DFT results

CsTl<sub>2</sub>In<sub>3</sub>Br<sub>6</sub> (space group C2/m, monoclinic) by r2SCAN+rVV10 => DOS-weighted average of E − E<sub>VBM</sub> over occupied In 5s states -2.64 eV, In 5p orbital occupancy per atom 0.9, Br 4p orbital occupancy per atom 5.4, DOS-weighted average of E − E<sub>VBM</sub> over occupied Br 4p states -2.09 eV
YOBr (space group R-3m, rhombohedral) by r2SCAN+rVV10 shifted to the HSE06 gap => refractive index for 589 nm light polarised normal to the c axis 1.97, refractive index for 589 nm light polarised parallel to the c-axis 1.98
ScPt2Al (space group Fm-3m) by r²SCAN => Sc 3d orbital occupancy per atom 1.8, band center ε_3d − E<sub>F</sub> of occupied Sc states -3.40 eV, Pt 5d orbital occupancy per atom 9.0, band center ε_5d − E<sub>F</sub> of occupied Pt states -3.91 eV, Al 3p orbital occupancy per atom 2.4, band center ε_3p − E<sub>F</sub> of occupied Al states -4.13 eV
Zr<sub>8</sub>Sn<sub>4</sub>CN<sub>3</sub> (space group P-3m1, trigonal) by r²SCAN => resistivity–mean free path product along the worst axis 52.2 ×10⁻¹⁶ Ω m²
Cs<sub>4</sub>Pm<sub>3</sub>HoS<sub>8</sub> (space group R-3m, rhombohedral) by r2SCAN+rVV10 => in-plane (ab) hole effective mass 0.70 m_0, m<sub>h</sub>* (∥ c) 4.2 m_0
MgNi<sub>2</sub>In<sub>2</sub> (space group Pmmn, orthorhombic) by r²SCAN => enthalpy of formation -0.2 eV atom⁻¹
Ta<sub>4</sub>Nb<sub>5</sub>Pd (space group P4/mmm, tetragonal) by r²SCAN => density of states at the Fermi energy including spin-orbit interaction 1.09 per eV per atom
Li<sub>2</sub>SmGdF<sub>8</sub> (space group I-4, tetragonal) by r2SCAN shifted to the HSE06 gap => refractive index for 589 nm light polarised normal to the c axis 1.47, refractive index for 589 nm light polarised parallel to the c-axis 1.48